Calculated properties

Within transition-state theory on rev-vdW-DF2//r2SCAN+rVV10 (no better than guessing on published processes), the initial uptake of tricarbonyl(2,3-dimethylbutadiene)ruthenium after the inhibitor bis(dimethylamino)dimethylsilane (100 Pa; a layer with a one-molecule gap in each cell wherever it stays, which leaves SiOCH with none) on clean Ru(0001) vs. methylated amorphous SiO2 as a proxy for SiOCH, with Si-CH3 and OH densities of 2.8 and 1.4 nm⁻² (p_precursor = 10 Pa) (remark: this method missed its lab check on sticking probabilities; first steps on ideal surfaces, not a film's selectivity; one patch of a glass that a learned potential made; the limits are for a further step that takes 1 s or no time; the slab may have a lower form; this approach missed its lab check on selectivity; uptake on Ru(0001) may be too high; uptake on SiOCH may be too low) is found to have a lower limit of log10 of the uptake rate on Ru(0001) over that on SiOCH (250 °C) of 12.6, a lower limit of log10 of the uptake rate on Ru(0001) over that on SiOCH (350 °C) of 11.6, a upper limit of log10 of the uptake rate on Ru(0001) over that on SiOCH (250 °C) of 15.0 and a upper limit of log10 of the uptake rate on Ru(0001) over that on SiOCH (350 °C) of 14.0.